First-principles data

The (100) surface of barium metaniobate (BaNb2O6) (Fm-3m) (atoms: as cut) was studied in r²SCAN, where its VBM depth below vacuum (semi-local functional) equals 5.89 eV and its electron affinity E_ea calculated with a semilocal XC functional equals 4.01 eV.